CdGa2HfO6 (space group P-3m1); vdW-DF-cx; calculated direct gap Eg,dir: 1.135 eV
ordered Ga₀.₁₂₅Al₀.₈₇₅N (space group Pmm2, #25); HSE; calculated direct gap Eg,dir: 4.494 eV